First-principles data

Within r2SCAN+U, Ni2GaO4 [Imma] is found to have a calculated band gap of 0.00 eV.
Within r²SCAN, orthorhombic RuSiS [Pmn2<sub>1</sub>, No. 31] is found to have a calculated band gap of 0.79 eV.
Within r2SCAN+rVV10, orthorhombic Na<sub>3</sub>TlBr<sub>4</sub> [Pmmm, No. 47] is found to have a calculated band gap of 3.07 eV.
As measured, ZnIn2Te4 (I-4) has a band gap of 1.4 eV (indirect, photoconductivity). Within HSE, tetragonal ZnIn<sub>2</sub>Te<sub>4</sub> (zinc indium telluride) [I-42m, No. 121] is found to have a calculated band gap of 1.45 eV.
Within r²SCAN, Li4Ge [I4/m] is found to have a calculated band gap of 0.00 eV.
rhombohedral Sc<sub>2</sub>CI<sub>2</sub> [R-3m, No. 166] was studied in HSE06 with spin-orbit coupling, where its calculated band gap equals 0.40 eV.
Within HSE, monoclinic ordered BSe<sub>0.5</sub>S<sub>0.5</sub> [P2/m, No. 10] is found to have a calculated band gap of 2.73 eV.
orthorhombic LuBiO<sub>2</sub>Te [Cmcm, No. 63] was studied in HSE, where its calculated band gap equals 0.81 eV.